ZrSi (No. 63), Zr on the Si site (Zr_Si); PBEsol + dilute-defect thermodynamics with r²SCAN vibrations (remark: not checked against measurements); lg c_d at thermal equilibrium, 400 °C, stoichiometric material, c_d per lattice site: -36.5; base-10 logarithm of the equilibrium number of defects per lattice site at 400 °C in off-stoichiometric material with 0.2 at.% excess silicon: -54.0; base-10 logarithm of the equilibrium number of defects per lattice site at 400 °C in off-stoichiometric material with 0.2 at.% excess zirconium: -5.9